[ωB97M-V//ωB97X-D3(BJ)] reactant complex of the gas-phase abstraction Ru(MeCp)2 + NH2 → Ru(cyclo[C(CH2)CHCHCHCH])(MeCp) + NH3, doublet (remark: not checked against measurements): enthalpy relative to the separated reactants at 298 K = -9.1 kJ mol⁻¹
[r²SCAN-D4//ωB97X-D3(BJ)] the product complex of the gas-phase ligand exchange Ir(Me-amd)(CO)2 + SiH2Cl2 → IrCl(CO)2 + SiH2ClN(C(CH3)(NCH3))(CH3), singlet; Me-amd: N,N'-dimethylacetamidinate (remark: not checked against measurements): enthalpy relative to the separated reactants at 298 K = -73.3 kJ mol⁻¹